{"compound": "tetragonal RbLiTe", "space_group": "P4/nmm, tetragonal", "system": "Ba_Rb, substituted fraction x = 1/16", "method": "GGA-PBEsol", "ΔE_sub [eV]": 0.44}